Simulation summary

In experiments on NZr (Fm-3m), the work function is 3.9 eV. When a (001) slab of B1 NZr (11.4 Å film) is calculated with DFT-LDA, the WF is 2.70 eV.